Compound & Symmetry & Case & Theory & Remark & Result \\
\hline
trigonal MoSeTe & No. 164 & - & DFT-LDA & - & E_form -0.46 eV/atom \\
Ru & - & - & PW91 & - & lowest optical phonon frequency at Γ (imaginary shown as negative) 189.1 cm^-1 \\
trigonal CaIn₂Si₂O₈ & No. 165 & - & PBEsol0 & - & calculated bandgap 5.12 eV \\
TaSe₂ & - & atomically thin sheet & DFT (PBE) & - & work function Φ 5.39 eV \\
orthorhombic MgCdZn₂O₄ & No. 38 & - & DFT (PBE) & - & average electron effective mass 0.18 m₀ \\
monoclinic ordered Sn₀.₁₂₅Si₀.₈₇₅ & No. 8 & - & hybrid DFT (HSE06) & doubtful: the step to a band edge, which was taken from another method's bands, may not hold here & calculated bandgap 0.88 eV \\
orthorhombic CuInAl & No. 38 & +0.5% [100] uniaxial strain & DFT (PBEsol) & - & calculated bandgap 0.00 eV \\
InGaSe3 & C2/m & - & DFT (PBEsol) & - & density 5.732 g/cm3; mean nearest-neighbor separation 2.561 Å; lattice constant a 16.43 Å; b-axis length 3.978 Å; lattice constant c 7.678 Å; β angle of the conventional unit cell 103.3 degrees \\